With r2SCAN+D3(BJ), we obtain for a Zn_Ga center in Ga₂Se₅ (I4/m, no. 87) (substituted fraction x = 1/8) a calculated largest Eg near the Fermi energy of 1.942 eV and a calculated electronic gap between occupied and empty levels of 0.000 eV. In experiments on GaCuTe2 (I-42d), the band gap is 1.24 eV (300 K, p-type). With HSE, we obtain for a Zn_Cu center in chalcopyrite GaCuTe₂ (substituted fraction x = 1/10) a calculated largest Eg near the Fermi energy of 1.174 eV and a calculated electronic gap between occupied and empty levels of 0.000 eV. In experiments on BeSe (F-43m), the band gap is 4.0 eV. With DD-r2SCANH, we obtain for zinc-blende BeSe a calculated largest Eg near the Fermi energy of 4.075 eV and a calculated electronic gap between occupied and empty levels of 4.075 eV. Experiment gives SnO2 (P42/mnm) a band gap of 3.6 eV (rutile, direct, low temperature). Calculations on rutile SnO₂ with DD-r2SCANH yield a calculated largest Eg near the Fermi energy of 3.721 eV and a calculated electronic gap between occupied and empty levels of 3.721 eV. With DD-r2SCANH, we obtain for a Sb_Ga⁰ center in Ga₃Pb₃Ge₂SbO₁₄ (P321, no. 150) (supercell of 46 atoms) a calculated largest Eg near the Fermi energy of 4.678 eV and a calculated electronic gap between occupied and empty levels of 4.678 eV. As measured, CuBi2O4 (P4/ncc) has an optical gap of 1.76 eV (UV-vis absorption edge) and an ordered moment of 0.63 μB (for Cu, very low temperature). Calculations on CuBi₂O₄ (P4/ncc, no. 130) with HSE (remark: not the ground state) yield a calculated largest Eg near the Fermi energy of 2.537 eV, a calculated electronic gap between occupied and empty levels of 2.537 eV and a largest local magnetic moment (spin contribution) of 0.712 μ_B. Calculations on a Si_Al center (site 5 of 7) in Al₇As₆Sb (Cm, no. 8) (substituted fraction x = 1/21) with HSE yield a calculated largest Eg near the Fermi energy of 1.525 eV and a calculated electronic gap between occupied and empty levels of 0.000 eV. With HSE, we obtain for Cd substituting for V in MgV2O5 (Cmcm) (8.33% Cd) (remark: doubtful) a calculated largest Eg near the Fermi energy of 1.128 eV. Calculations on a Se_O center (3-fold site) in Al₆Ca₄O₁₃ (I-43m, no. 217) (substituted fraction x = 1/26) with HSE12s yield a calculated largest Eg near the Fermi energy of 4.723 eV and a calculated electronic gap between occupied and empty levels of 4.723 eV. With HSE, we obtain for a Pb_Al center (4-fold site) in TiAl₄O₈ (C2/m, no. 12) (substituted fraction x = 1/12) a calculated largest Eg near the Fermi energy of 1.934 eV, a calculated electronic gap between occupied and empty levels of 1.261 eV, a net magnetic moment of the simulation cell (spin only) of 1 μ_B and a largest local magnetic moment (spin contribution) of 0.163 μ_B. Calculations on an In_Cr center in MnCrO₄ (Cmcm, no. 63) (substituted fraction x = 1/6) with HSE (remark: not the ground state; doubtful: the cell isn't fully relaxed) yield a calculated largest Eg near the Fermi energy of 1.570 eV, a calculated electronic gap between occupied and empty levels of 1.570 eV, a net magnetic moment of the simulation cell (spin only) of 27 μ_B and a largest local magnetic moment (spin contribution) of 4.275 μ_B. With DSH, we obtain for a Ge_B center in Ca₃BPO₃ (P6₃/mmc, no. 194) (substituted fraction x = 1/6) a calculated largest Eg near the Fermi energy of 1.915 eV, a calculated electronic gap between occupied and empty levels of 1.545 eV, a net magnetic moment of the simulation cell (spin only) of 1 μ_B and a largest local magnetic moment (spin contribution) of 0.114 μ_B.